First-principles data

r²SCAN run on MgPdPtCu (#216) finished: shear modulus = 53 GPa, E = 144 GPa
r²SCAN run on SrPtSi (#14) finished: V/N = 23.0 Å3/atom
r²SCAN run on SrPd2Sn2 (P4/nmm) finished: ρ = 7.68 g/cc, cohesion energy = 4.05 eV atom⁻¹, total DOS at the Fermi energy = 0.464 per eV per atom
r²SCAN run on perovskite strontium cerate finished: net magnetic moment μ = 0.00 μ_B/atom